Computed values

amorphous InGaZnO4 with 6.9 OH per nm², reaction [C4H9S]* + MoO2Cl2 → Cl* + [C4H9S]MoO2Cl at a full inhibitor layer of butanethiol (bound by BuSH + OH* → C4H9S* + H2O; 5.2 per nm²), 1.16 nm² cell, gas at 10 Pa by transition-state theory on optB88-vdW//r²SCAN+rVV10 (remark: not checked against measurements; from a constrained structure, not a true saddle; one patch of a glass that a learned potential made; the slab has a lower form; the top may be a constrained point on the way into the layer; with estimated vibrations) → log10 of the net rate per site in s⁻¹, ignoring competing reactions (250 °C) -0.7, log10 of the net rate per site in s⁻¹, ignoring competing reactions (400 °C) -0.6, log10 of the net rate per site in s⁻¹, ignoring competing reactions (550 °C) -0.5
polar orthorhombic (Pca2_1) ZrO2, Si on 6.25% of cation sites, uncompensated O vacancies on 1.56% of O sites, unstressed, one Zr30Si2O63 SQS, uniform polarization inversion, polar → tetragonal → reversed polar by r²SCAN (remark: not checked against measurements) → switching barrier 20.0 meV per formula unit, energy of the reversed state relative to the start, with the dopants left in place 19.1 meV per formula unit, spontaneous polarization (half the charge switched along c) 40.2 μC/cm²
W(100) slab with a single Mo-for-W substitution at 1.5 Å depth by rev-vdW-DF2 (remark: this method missed its lab check on pure metals) → substitution energy (Mo taken from solid Mo, W returned to solid W) -0.04 eV, segregation energy (from the like site 4.6 Å deep, negative if this site is favored) 0.00 eV
gaseous SiH3(dmae), name: (2-dimethylaminoethoxy)silane by ωB97X-D3(BJ) → zero-point energy 4.690 eV
*BH2I → *BHI + *H over Cu(111) by harmonic transition-state theory on rev-vdW-DF2 (remark: this method missed its lab check on barriers; only an estimate, as no saddle converged; a reactant or product has no intact minimum) → log10 of the backward rate constant in s⁻¹ (300 °C, per site at unit coverages) 5.8
bare Mo(110) surface, C atom (bonded to 3 H and Pt, and to Mo of the surface) of intact adsorbed Pt(MeCp)Me3, surface concentration Γ = 0.89 nm⁻² by r²SCAN+rVV10 (remark: partly dissociated, with a bond stretched by over 18%) → shortest bond length C-H 1.09 Å, longest bond length C-H 1.15 Å, bond length C-Pt 2.10 Å, bond length C-Mo (to the surface) 2.46 Å, height above the adsorbate-free surface's top heavy atom 2.6 Å
Ir(CH2CCH2)_ads → Ir_ads + CH2CCH2_ads on iridium (111) by RPBE//rev-vdW-DF2 (remark: this method puts whole depositions too far uphill) → reaction energy (each species adsorbed separately) 0.26 eV
host-network oxygen near the interface of a-In2O3 covered by a-HfO2, 4.2 Å into the amorphous In2O3 from interface 2, total charge +1, reaction: O-H → H on another O, sought towards the channel's middle by HSE06 + transition-state theory with a kT/h prefactor (remark: one path at one site in one model; an end point may not be fully relaxed; may include a change elsewhere in the stack; the reactants have a lower arrangement; not checked against measurements) → log10 of the zero-point-corrected forward rate per second (at 125 °C) 9.2, log10 of the zero-point-corrected forward rate per second (at 400 °C) 10.9
wurtzite GaN (P63mc), As on Ga's site, charge +2, no free-carrier scattering, 1e20 defects/cm³, averaged over directions by r²SCAN + T-matrix and Boltzmann transport (remark: this method missed its lab check on dopants that give free carriers) → lattice thermal conductivity at 300 K (with only the defect's mass change) 238 W/(m K)
α-cristobalite SiO2(101) with 4.9 single silanols per nm², reaction O-H* + TiBr4 → O-TiBr3* + HBr (first ligand exchange), 1.63 nm² cell by RPBE//r²SCAN+rVV10 (remark: r2SCAN+rVV10 missed its lab check on barriers) → activation barrier (from the adsorbed state) 0.85 eV, transition-state energy (relative to the separated reactants) 1.15 eV, reverse barrier (from the adsorbed products) 0.92 eV, overall barrier (largest rise from any state to a later one, desorption included) 1.15 eV
Si2N2O (Cmc21), Zn on Si's site, charge +1, spin 3/2, about C1 symmetry, nucleus: Si with 1 O at 1.61 Å and 3 N at 1.70 to 1.75 Å, 3.36 Å from the atom with the most spin, mean of 3 alike by DD-PBE0 on HSE06 geometries (remark: not fully relaxed; the isotropic part lacks core polarization) → isotropic ²⁹Si hyperfine coupling a 9.75 MHz, axial ²⁹Si hyperfine coupling b (A∥ = a + 2b) 0.12 MHz
the reaction Ni(PF3)4(g) + 1/2 Si2Cl6(g) + 3/2 H2(g) → NiSi(s) + 4 PF3(g) + 3 HCl(g) by rev-vdW-DF2 (remark: this method missed its lab check, putting depositions too far uphill) → electronic reaction energy 3.07 eV, reaction free energy with each gas at 1 bar (200 °C) -0.16 eV, reaction free energy with each gas at 1 bar (300 °C) -0.77 eV, reaction free energy with each gas at 1 bar (400 °C) -1.38 eV
the gas-phase dissociative electron attachment e⁻ + AlHFCl → AlHF⁻ + Cl by ωB97M-V//ωB97X-D3(BJ) (remark: not checked against measurements) → thermochemical threshold energy at 0 K 3.79 eV
O* on Ru(0001) with 1 ML H* in fcc hollows, at an adsorbate coverage of 0.99 per square nanometre by RPBE (remark: at best metastable, as a reacted form is lower in r2SCAN+rVV10; a bond of the surface opens) → shortest bond from adsorbate O to surface Ru 2.00 Å
gaseous Ir(iPr-amd)(CO)2, iPr-amd: N,N'-diisopropylacetamidinato by PBE0-D3(BJ) → dipole moment 5.12 D, HOMO energy -5.89 eV, theoretical HOMO-LUMO gap 4.55 eV, zero-point energy 688.9 kJ/mol, standard entropy at 298 K 590 J/(mol K), harmonic wavenumber of the strongest infrared band 2075 cm-1
MoOI4(ads) → MoOI3(ads) + I(ads) on Si-terminated tetragonal MoSi2(112) by harmonic transition-state theory on rev-vdW-DF2 (remark: this method missed its lab check on barriers; the surface itself rearranges) → log10 of the forward rate constant in s⁻¹ (200 °C) 10.6, log10 of the forward rate constant in s⁻¹ (300 °C) 10.8, log10 of the forward rate constant in s⁻¹ (400 °C) 11.0
tetragonal Pt3Al (No. 127), after r2SCAN structural relaxation by LAK → mean Fermi velocity 4.31 ×10⁵ m/s
unsupported (011) nanosheet comprising 8 cationic layers of orthorhombic Pca21-ZrO2, c as the polar axis, biaxial strain of +3%, no adsorbates, positive and negative faces defined by the unrelaxed slab's polarization by one-shot HSE06 on r²SCAN+rVV10 orbitals and geometries (remark: not checked against measurements) → energy of the equally strained crystal that it was cut from relative to the bulk monoclinic (P21/c) phase without strain 125.2 meV per cation
anatase titanium dioxide, interstitial Mn, dopant-favourable growth limit, μ_Mn − μ_Mn(elemental) = -0.32 eV by r²SCAN with HSE06 band edges (remark: a lower state may be missing; not checked against measurements) → formation energy with Fermi level at valence band top (charge +4) -10.86 eV, formation energy with Fermi level at valence band top (charge +3) -9.23 eV, formation energy with Fermi level at valence band top (charge +2) -5.81 eV, formation energy with Fermi level in mid gap -3.78 eV
Y,Nb-codoped polar orthorhombic ZrO2 (Pca2₁) with 3.12% Y and 3.12% Nb on the cation sites, fully relaxed (zero stress), one Zr30YNbO64 SQS realization, single ferroelectric domain, Voigt axes 1 ∥ long lattice vector and 3 ∥ P counted from fluorite by r²SCAN+rVV10 (remark: not checked against measurements) → elastic constant C44 86 GPa, elastic constant C55 88 GPa, elastic constant C66 124 GPa
silicon, complex of substitutional N and substitutional Pt, q = 0, S = 1/2, approximately C1 symmetry by HSE (remark: this charge is never the stable one) → net spin on all the N atoms 0.02 electrons, net spin on all the Pt atoms 0.26 electrons, net spin on all the Si atoms 0.72 electrons
the gas-phase dissociation AsH2(NMe2) → AsH2 + NMe2 by r²SCAN-D4//ωB97X-D3(BJ) (remark: not checked against measurements) → bond dissociation energy at 0 K 2.02 eV
(0001) facet of LaF3, reaction La(py)2* + 3 F* → La vacancy + LaF3(py)2(g) (py = pyridine) at a top La atom (originally bonded to 9 F), simulation cell with a 1.33 nm² cross-section parallel to the surface by r²SCAN+rVV10 (remark: not checked against measurements; a state may be metastable) → desorption energy of the etch product 5.24 eV
gaseous Ru(allyl)Cl(CO)2, name: (allyl)dicarbonylchlororuthenium by ωB97M-V without VV10//ωB97X-D3(BJ) (remark: not checked against measurements) → mean static electronic polarizability 17.4 Å³
W-substituted InGaZnO4 (R3m, 11.1% of the Zn sublattice, 1.4×10²¹ cm⁻³), crystal with separate Ga and Zn layers, neutral dopants in a periodic supercell, undoped r2SCAN lattice parameters, Cs site symmetry, without SOC by TASK on r²SCAN geometries (remark: not checked against measurements) → dopant scattering potential for electrons (rms matrix element times cell volume, between states 0.73 Å⁻¹ apart and 1.51 eV from the band edge) 16 eV Å³
gaseous AuMe3, name: trimethylgold by r²SCAN-D4//ωB97X-D3(BJ) (remark: not checked against measurements) → vertical ionization energy 8.35 eV, adiabatic ionization energy 7.88 eV, vertical electron affinity 0.91 eV, adiabatic electron affinity 1.23 eV, anion vertical detachment energy 1.54 eV
tantalum nitride (No. 225), fully relaxed (001)[110] shear deformation by r²SCAN (remark: in r2SCAN the structure is unstable, or nearly so, even before it's strained) → distance between the Ta-N neighbours that the load stretches most (at 43.8% shear strain) 2.523 Å
reactant complex of the gas-phase reaction Al(CH3CH(CH3)O)(CH3)2 + cyclo[OSiH2OSiH2OSiH2OSiH2] → Al(OSiH2OSiH2OSiH2OSiH2OCH(CH3)2)(CH3)2, singlet; second reactant: a molecular model of a siloxane ring of four Si; surface modeled: silica by ωB97X-D3(BJ) → entropy at 298 K and 1 bar relative to the separated reactants -234.1 J/(mol K), total Hirshfeld charge on the first reactant's atoms -0.16 e
isolated slab with 10 metal-atom layers built from bulk P21/c HfO2 in the (111) orientation, no adsorbates by r²SCAN+rVV10 (remark: not checked against measurements) → effective coordination number in cation layer 1 (counted from the surface, mean of both faces) 5.6, effective coordination number in cation layer 2 (counted from the surface, mean of both faces) 6.7, effective coordination number in cation layer 3 (counted from the surface, mean of both faces) 6.75, effective coordination number in cation layer 4 (counted from the surface, mean of both faces) 6.8, effective coordination number in cation layer 5 (counted from the surface, mean of both faces) 6.8
amorphous Ga-Zn-O with Ga:Zn = 5:1, Ga atom (bonded to 4 O at 1.81 to 1.86 Å), pristine structure from quench run 2 by LAK on r²SCAN geometries (remark: such values missed their lab check; a learned potential made the glass) → quadrupole coupling C_Q of ⁷¹Ga -16.6 MHz
GaAs(110) surface without adsorbates, reaction In (adatom) + Ga (top layer) → In (top layer) + Ga (adatom) (incorporation of an adatom), cell cross-section 1.35 nm² parallel to the surface by HSE06-D3(BJ)//r²SCAN+rVV10 (remark: not checked against measurements) → incorporation energy (negative if favourable) 0.39 eV
an isolated pair of neutral Co and Ir atoms, lowest electronic state found, spin-unrestricted by scalar-relativistic PBE0 (remark: unlike r2SCAN's) → net number of unpaired spins (1.5 Å apart) 2, net number of unpaired spins (2 Å apart) 4